In8Al2P8BiSb (space group Pm), +1% biaxial strain parallel to (010) / DFT (PBEsol) / mean atomic volume: 26.7 A^3/atom
Cu8Si (space group I4/mmm) / PET-OMAD-S (machine-learned potential) / formation enthalpy: -0.05 eV per atom